Calculated properties

| Compound | Symmetry | System | Method | Remark | Result |
|---|---|---|---|---|---|
| wolfram | Pm-3n | vacancy-mediated migration of Os, on W's site, paired with a vacancy of W | r²SCAN | this method missed its lab check on differences between solutes | E_a for diffusion, equilibrium c_v 7.19 eV; extrinsic diffusion activation energy (fixed vacancy concentration) 3.42 eV |
| Ru2Al3 | I4/mmm | Re migration by the vacancy mechanism, on Al's site, paired with a vacancy of Al, rich limits set by the pure elements or spontaneous vacancies, ignoring other compounds | PBEsol on r²SCAN geometries | the same calculation in r2SCAN missed its lab check; diffusion in real samples may be far faster | E_a for diffusion, equilibrium c_v, Ru-rich 2.81 eV; E_a for diffusion, equilibrium c_v, Al-rich 3.92 eV |
| TaC | Fm-3m | Os migration by the vacancy mechanism, on Ta's site, paired with a vacancy of Ta, rich limits set by the pure elements or spontaneous vacancies, ignoring other compounds | r²SCAN | this method missed its lab check; diffusion in real samples may be far faster | E_a for diffusion, equilibrium c_v, Ta-rich 7.00 eV; E_a for diffusion, equilibrium c_v, C-rich 6.37 eV |